First-principles data

With GGA-PBEsol, we obtain for the Kr_{i}⁰ defect in AgCd2AlSe4 [I-42m] (32-atom cell, chemical potentials of the pure elements) a formation energy of 2.65 eV.

Calculations on the Vac_{F}⁰ defect in TlNiGaF6 [P312] (27-atom cell, chemical potentials of the pure elements) with GGA-PBEsol yield a formation energy of 4.48 eV.

With rVV10, we obtain for the Hf_{i}⁰ defect in Hf2Zr2TaSe10 [P-3m1] (45-atom cell, chemical potentials of the pure elements) a formation energy of -0.38 eV.

Calculations on the Mg_{Si}⁰ defect (site 2 of 3) in Mg3GeSi4N8 [C2] (32-atom cell, chemical potentials of the pure elements) with GGA-PBEsol yield a formation energy of 0.57 eV.

Calculations on the Ne_{i}⁰ defect in Hf3Ta2Ge3 [P6_3/mcm] (32-atom cell, chemical potentials of the pure elements) with PET-MAD-S 1.6 (machine-learned potential) yield a formation energy of 4.12 eV.

Calculations on the Vac_{Si}⁰ defect in orthorhombic TiNiSi (24-atom cell, chemical potentials of the pure elements) with TM (remark: doubtful: it includes the strain energy of another functional's geometry) yield a formation energy of 4.20 eV.

With MACE-MPA-0+D3(BJ) (machine-learned potential), we obtain for the Vac_{Al}⁰ defect (next to 3 As and 1 Sb) in Al6As5Sb [C222] (24-atom cell, chemical potentials of the pure elements) a formation energy of 2.54 eV.

Calculations on the Cd_{i}⁰ defect in K2CdSn [Cmcm] (32-atom cell, chemical potentials of the pure elements) with PET-OMat-S+D3(BJ) (machine-learned potential) yield a formation energy of 1.07 eV.

With SevenNet-l3i5 (machine-learned potential), we obtain for the Vac_{Al}⁰ defect (site 3 of 3) in PtNi5Al6 [P4/mmm] (48-atom cell, chemical potentials of the pure elements) a formation energy of 2.13 eV.

Calculations on the Ga_{Te}⁰ defect in Y4GaTeSe2 [P2/m] (32-atom cell, chemical potentials of the pure elements) with HSE (remark: doubtful: it includes the strain energy of another functional's geometry) yield a formation energy of 1.95 eV.

With DFT-LDA, we obtain for a neutral Hg vacancy in Ba2HgPSb [P-1] (30-atom cell, from the pure elements) (remark: doubtful: it includes the strain energy of another functional's geometry) a formation energy of 1.47 eV.

Calculations on a neutral Rb interstitial in RbKAlF5 [Pmmm] (32-atom cell, from the pure elements) with GGA-PBEsol yield a formation energy of 1.30 eV.

With PET-OMat-S (machine-learned potential), we obtain for a neutral W-on-Hf antisite in HfWZn4 [F-43m] (24-atom cell, from the pure elements) a formation energy of 1.09 eV.

With MACE-MPA-0 (machine-learned potential), we obtain for the Vac_{Au}⁰ defect in Ta3Au [P4/mmm] (32-atom cell, Ta-rich growth conditions) a formation energy of 2.20 eV.

Calculations on a neutral Si vacancy (3-fold site) in Zr2Ru12Si7 [P-6] (42-atom cell, from the pure elements) with PET-MAD-S 1.6 (machine-learned potential) yield a formation energy of 2.23 eV.

With BEEF-vdW, we obtain for the Ti_{Zr}⁰ defect in ZrTi3N2 [Amm2] (24-atom cell, chemical potentials of the pure elements) (remark: doubtful: it includes the strain energy of another functional's geometry) a formation energy of -0.18 eV.